- V_O + 2 F near the m-HfO<sub>2</sub>(001)/a-SiO<sub>2</sub> interface, defect depth 0.7 Å from interface 1, host m-HfO<sub>2</sub>: DFT-HSE06 (remark: one site in one model; this method missed its lab check) 17O isotropic hyperfine interaction at the main spin-bearing atom, charge state +1 -48.5 MHz